First-principles data

HISS gives an O vacancy holding two H in amorphous In-Ga oxide (In:Ga = 2:1) (remark: a learned potential made the glass; not checked against measurements; only 4 of 8 sites gave a value; in r2SCAN it would probably ionise first at some sites) a SD across sites of the lowest single-hop E_a (2 M–H → M–H + OH, charge state 0) of 0.42 eV.

rev-vdW-DF2 gives the band of the antisymmetric C-H stretch of CH3 bonded to Si (the higher in wavenumber of 2 such; 2 modes per cell) at the reacting site after the step SiMe3(NMe2) → SiMe3* + NMe2* on bare AlN(10-10) (0.9 nm² cell) (remark: the product may have lower forms) a mean bond length ⟨r⟩ of the stretching bonds of 1.098 Å.

r2SCAN+rVV10 gives a 3-atom Ir cluster on monolayer MoSe2 (lowest flat-lying form) (remark: the flat form isn't level) a shortest Ir-Ir bond length in the cluster of 2.39 Å, a closest contact with a surface Se atom of 2.32 Å, a Σq_Bader over the cluster atoms of -0.12 e, a total Hirshfeld spin moment of the cluster of 0.9 μB and a cluster–support adhesion energy, E_adh (gas-phase cluster fixed in the adsorbed geometry as reference, positive for binding) of 3.67 eV.

PBEsol ΔSCF on r2SCAN geometries gives substitutional F on the N site paired with substitutional P on the N site in wurtzite GaN (charge 0, atom: Ga with 2 N at 1.98 to 1.99 Å, 1 P at 2.28 Å, 1 Ga at 2.51 Å and 1 F at 2.56 Å, 2.3 Å from the defect) (remark: such values missed their lab check, which had only other elements) a ΔE_B(Ga 2p) relative to the perfect crystal of -0.59 eV.

DFT (r2SCAN) predicts that an O atom (bonded to 1 In and 3 Zn; 3.28 Å from the defect) (the higher in coupling of 2 such) at an O vacancy holding one H (charge -1; as H on metal; the missing O was bonded to 4 Zn; nearest metals Zn at 1.3 Å, Zn at 1.7 Å, Zn at 1.7 Å, Zn at 2.8 Å and In at 3.3 Å) in amorphous In-Zn mixed oxide with a molar In-to-Zn ratio of 1:3 (remark: such values missed their lab check; a learned potential made the glass; it may ionize in a larger cell; metals trap two of the electrons, and in HSE06 such forms are almost never as stable as charge +1; includes a lasting rearrangement of the glass) has an electric quadrupole coupling constant C_Q of the O-17 nucleus of -2.62 MHz and a quadrupolar asymmetry of 0.66.

DFT (r2SCAN) predicts that a single Cl-for-O substitution in an amorphous oxide with cation composition In:Ga:Zn = 5:1:3 (O site with Zn–O bonds of 1.99 and 2.12 Å and In–O bonds of 2.08 and 2.19 Å before substitution) (remark: a learned potential made the glass; not checked against measurements; one site in one model; may include the glass's own relaxation; in a larger cell the conduction band may take its electrons; includes a lasting rearrangement of the glass) has a (+/-) thermodynamic transition level below the conduction band edge of -1.30 eV.

DFT (PBEsol) gives Gd-doped anatase TiO2 with 1 Gd on the Ti sublattice and 1 H at interstitial sites per 8 f.u. (lowest-energy configuration found, relaxed to zero stress, space group P1, parent anatase axes with a ≤ b, single domain at 0 K and constant strain) (remark: the same calculation in r2SCAN+rVV10 missed its lab check; the cell is polar, so this may be a frozen ferroelectric's response) an effective dielectric constant along the b axis over a ±1 MV/cm field range of 63.6, a ΔP_b at 1 MV/cm (stiffer polarity) of 5.37 μC/cm2, an energy storage density at 1 MV/cm along b, in the stiffer direction of 2.45 J/cm³, an induced polarization along b at 1 MV/cm for the field polarity with the larger response of 5.71 μC/cm2 and an energy-storage density W at E = 1 MV/cm (E ∥ b, softer polarity) of 2.63 J/cm³.

transition-state theory on r2SCAN+rVV10 predicts that Mo(CO)6 adsorbed on a full inhibitor layer of thiophene (bound by thiophene → C4H4S*; 2.7 per nm²) on bare W(110) (1.48 nm² cell) (remark: not checked against measurements; with estimated vibrations) has an Arrhenius E_a for molecular desorption at 250 °C of 0.50 eV, a log10 of the prefactor of molecular desorption in s⁻¹ at 250 °C of 16.4, a decadic logarithm of the molecular desorption rate constant in s⁻¹ at 150 °C of 10.5, a decadic logarithm of the molecular desorption rate constant in s⁻¹ at 250 °C of 11.6 and a decadic logarithm of the molecular desorption rate constant in s⁻¹ at 350 °C of 12.4.